formula	symmetry	method	average electron effective mass [mₑ]
RbTlSiSe3	P1, #1	r2SCAN	0.68